Computed values

Q: What does mBJ give for ordered Cd<sub>0.6</sub>Zn<sub>0.2</sub>Hg<sub>0.2</sub>Se<sub>0.2</sub>Te<sub>0.8</sub> [#6]?
A: The calculated band gap is 1.24 eV.

Q: What does r2SCAN meta-GGA give for the point defect Ag<sub>Pd</sub> (11-fold site) in Pd<sub>5</sub>VAs [#123] (1 in 20)?
A: The substitution energy is 1.09 eV.

Task: estimate the SOGGA result for CeY3Rh4P4 [C2].
Answer: density of states within about 0.4 eV of the Fermi level 0.967 states/eV per atom

Q: What does HSE06 hybrid DFT give for the (110) surface of Cu2ZrS3 [C2/m] (10.9 Å film)?
A: The electron affinity is 4.35 eV.